DFT results

| Crystal | Symmetry | Case | Theory | Remark | Defect formation energy at mid-gap [eV] |
|---|---|---|---|---|---|
| tetragonal ordered Ga0.5Al0.5P | P-4m2, #115 | Gd-for-Ga substitution, at the allowed chemical potentials that minimize its formation energy | r2SCAN with HSE06 band edges | - | 2.30 |
| monoclinic ZnZrNb2O8 | P2, #3 | Nb antisite on the Zr site, at the allowed chemical potentials that minimize its formation energy | r2SCAN with HSE06 band edges | - | -1.24 |
| Ba2CaWO6 | I4/m | Ca on Ba's site, in the growth that favours it most | r2SCAN with HSE06 band edges | - | 0.82 |
| monoclinic Ba2Sn3O8 | C2/m, #12 | Al-for-Sn substitution, Wyckoff position 2a at (0, 0, 0), chemical potentials most favourable to the defect | r2SCAN with HSE06 band edges | - | 1.64 |
| monoclinic BaIn2O4 | P21/c, #14 | Cl-for-O substitution, at (0.09, 0.69, 0.45), Wyckoff 4e, for the growth condition that minimizes the defect's E_f | r2SCAN with HSE06 band edges | further charges may be stable | 0.68 |
| cubic ordered In0.875Al0.125P | F-43m, #216 | interstitial In, at the allowed chemical potentials that minimize its formation energy | r2SCAN+rVV10 with HSE06 band edges | further charges may be stable | 2.71 |
| rhombohedral Ba2NdSbO6 | R-3, #148 | W-for-Sb substitution, at the allowed chemical potentials that minimize its formation energy | r2SCAN with HSE06 band edges | further charges may be stable | -0.32 |
| pabstite (BaSnSi3O9) | - | Cr-for-Sn substitution, at the allowed chemical potentials that minimize its formation energy | r2SCAN with HSE06 band edges | - | 0.50 |
| KTlO2 | R-3m | Cl on O's site, in the growth that favours it most | r2SCAN with HSE06 band edges | further charges may be stable | 1.23 |
| triclinic SrZr(PO4)2 | P-1, #2 | Mn-for-Zr substitution, at the allowed chemical potentials that minimize its formation energy | r2SCAN with HSE06 band edges | further charges may be stable | 0.86 |
| beta-Al2TiO5 | Cmcm | Nb on Ti's site, in the growth that favours it most | r2SCAN with HSE06 band edges | further charges may be stable | -0.64 |
| orthorhombic Ba2Bi2O7 | Imma, #74 | interstitial Ba, in equilibrium with the host's decomposition products | r2SCAN with HSE06 band edges | further charges may be stable | 2.64 |
| orthorhombic BaAl4O7 | Pnma, #62 | Eu-for-Ba substitution, at the allowed chemical potentials that minimize its formation energy | r2SCAN with HSE06 band edges | - | 0.75 |
| rhombohedral Ba6SnNb4O18 | R-3m, #166 | vacant O site, lattice site 18h, frac. coords 0.16 0.84 0.53, in the growth limit where the defect forms most readily | r2SCAN with HSE06 band edges | further charges may be stable | -0.41 |
| pucherite (bismuth vanadate) | - | Pb-for-Bi substitution, at the allowed chemical potentials that minimize its formation energy | r2SCAN with HSE06 band edges | - | 0.34 |
| monoclinic ordered In0.5Ga1.5O3 | Cm, #8 | Mg-for-Ga substitution, Wyckoff position 2a at (0.49, 0, 0.52), chemical potentials most favourable to the defect | r2SCAN with HSE06 band edges | The perfect crystal gains by a distortion that a defect or a carrier set off in another calculation, so it is probably unstable at 0 K, and these numbers are for the undistorted form | 1.46 |